Simulation summary

With DFT-r2SCAN, we obtain for a Si dangling bond (backed by two Si and one O) near the interface of Al2O3 on Si(001) (0.6 Å into the Si from interface 2, the lower (001) face of Si against Al2O3, total charge 0, reaction: Si• + NH3 → Si-NH2 + H) (remark: one path at one site in one model; the bonds that change differ from those named; the released atom ends up bonded, not free; not checked against measurements) an E_TS − E(DB⁰) − E(NH3, gas) of 0.57 eV and an energy of the final state with respect to the neutral dangling bond plus free NH3 of -0.45 eV.
Calculations on a Si dangling bond (backed by three Si, a centre of the Pb family) near the interface of SiO2 on Si(110) (0.9 Å into the Si from interface 1, total charge 0, reaction: Si• + NH3 → Si-NH2 + H) with DFT-r2SCAN (remark: one path at one site in one model; the bonds that change differ from those named; the released atom ends up bonded, not free; not checked against measurements) yield an E_TS − E(DB⁰) − E(NH3, gas) of 0.66 eV.